Calculated properties

[GGA-PBE] Cu3In2AlO6 [C2/m, #12], 6 GPa: electron effective mass = 0.50 m_e
[LDA] plumbous chloride, 2D form: electron effective mass = 0.38 m_e
[SCAN] Pb3ZrHf2O9 [Amm2]: electron effective mass = 0.34 m_e
[GGA-PBE] titanyl fluoride [P4/mmm, #123], 1.5 GPa (remark: doubtful): electron effective mass = 1.46 m_e
[GGA-PBE] Pb8S2Se3Te3 [Pmm2, #25], +2% uniaxial strain parallel to [001] (remark: doubtful): electron effective mass = 0.87 m_e
[GGA-PBEsol] Ba2LaNbO6 [C2/m]: electron effective mass = 0.79 m_e
[r²SCAN+D3(BJ)] CuC5N3H4S [P21, #4], 6 GPa (remark: doubtful): electron effective mass = 2.33 m_e
[GLLB-SC] Hf3ZrO8 [P-4m2], +2% biaxial strain in the (100) plane (remark: doubtful): electron effective mass = 1.30 m_e